hafnium platinum germanide HfPtGe2 (Pmn2_1, orthorhombic) | PET-OMAD-S (machine-learned potential) | V/N: 17.5 Å³/atom
rock-salt LuBi (Fm-3m), (001) surface, 9.2 Å film | r2SCAN meta-GGA | surface energy σ: 0.56 J/m2
Ti-Ta-Nb-Ru compound Ti4TaNbRu6 (I4mm, tetragonal), neutral Ta-on-Ti antisite (Ta_Ti) (site 3 of 4), 24-site supercell, all Δμ = 0 relative to the elemental phases | DFT (PBE) | defect formation energy: 0.95 eV
ordered Ga0.5In0.5N (P3m1, trigonal), Si-on-In substitution (Si_In), 1/9 substitution | DFT-LDA | substitutional energy: -2.54 eV
SnGeBi4Se8, 2D slab | DFT-LDA (remark: doubtful) | work function: 5.65 eV
La-Y compound LaY (P6_3/mmc, hexagonal), (10-10) face, 6.4 Å thick film | DFT (PBE) | surface energy σ: 0.81 J/m2
ordered Mg0.75Zn0.25O (Cmmm, orthorhombic), neutral Zn-site vacancy (V_Zn), simulation box of 32 atoms | r2SCAN meta-GGA | total spin moment per cell: 2 μ_B | max. atomic spin moment m_s: 0.206 μ_B
Li2SiGeTa2O10 (C2, monoclinic) | HSE06@PBE | calculated VBM–CBM gap: 5.76 eV
wurtzite indium(III) nitride, Sn-on-In substitution (Sn_In), dopant: Sn, 25% | DFT (PBE) | lattice parameter a: 3.605 Å | lattice parameter c: 5.790 Å | mean dopant–neighbour distance over the 4 closest atoms: 2.171 Å | change in cell volume per atom: 2.011 %
12R-lead diiodide (R-3m, rhombohedral), 2D slab, 3-layer | PBE+D3(BJ) | cleavage energy: 0.21 J/m2
ordered TaAs0.5P0.5 (Imm2, orthorhombic) | DFT (PBEsol) (remark: doubtful: it includes the strain energy of another functional's geometry) | formation energy from the elements: -0.80 eV per atom
Na4TlCl4Br (R-3m) | PET-OMAD-S (machine-learned potential) | G_H: 12.69 GPa | Hill-averaged Young's modulus: 32.09 GPa | elastic stiffness c11: 36.72 GPa | elastic stiffness c12: 12.45 GPa | elastic stiffness c13: 16.91 GPa | elastic stiffness c33: 38.99 GPa
(110)-oriented body-centered cubic gold surface, 4.6 Å thick film | MACE-MPA-0 (machine-learned potential) | surface energy σ: 0.76 J/m2; vs experiment: Au (Fm-3m): mean surface energy = 1.41 J/m² (at melting point, in vacuum, zero creep)
titanium molybdenum carbide TiMoC (P3m1, trigonal), (11-20) face, 7.5 Å thick film | r2SCAN+rVV10 (remark: doubtful: it includes the strain energy of another functional's geometry) | surface energy σ: 3.49 J/m2
PbSnO2 (P4/nmm), sheet, 5 layers | PBE+D3(BJ) | nearest-neighbor distance averaged over all atoms: 2.279 Å | out-of-plane distance between the outermost atoms: 22.28 Å | average interlayer spacing: 4.973 Å
tungstic oxide (P4/nmm, tetragonal), Nb-on-W substitution (Nb_W), biaxial ε_∥ = -1% on (001), doping level 1/8 | DFT (PBEsol) | substitutional energy: 0.18 eV